Within r²SCAN+D4, monoclinic HgMgZn4S4Se2 (Cm, no. 8) (remark: doubtful: it includes the strain energy of another functional's geometry) is found to have a mixing energy relative to HgZn5S4Se2 and HgMg5S4Se2 in the Cm structure of 6.881 meV per atom.